First-principles data

Calculations on BaSbTe2F (space group P21/c) with optB88-vdW yield a calculated energy gap of 0.60 eV.